Calculated properties

AcRhTeO6 (space group P312) by r²SCAN → NN Te–O separation 1.94 Å, NN Rh–O separation 2.04 Å, NN Ac–O separation 2.52 Å
LiEuP4O12 (space group C2/c) by r²SCAN → number of electrons in occupied 5d states per Eu atom 1.1, centroid of the occupied Eu 5d PDOS (E_VBM = 0) -3.36 eV, number of electrons in occupied 4f states per Eu atom 6.1, centroid of the occupied Eu 4f PDOS (E_VBM = 0) -0.71 eV, number of electrons in occupied 3p states per P atom 1.1, centroid of the occupied P 3p PDOS (E_VBM = 0) -5.57 eV
Cu3TaNbO8 (space group P1) by HSE06 → maximum absolute local magnetic moment on Cu (atomic-sphere integration) 0.75 μ_B, maximum absolute local magnetic moment on O (atomic-sphere integration) 0.13 μ_B
Ge(BF4)2 (space group C2/m) by r2SCAN+rVV10 → NN B–F separation 1.38 Å, NN Ge–F separation 2.29 Å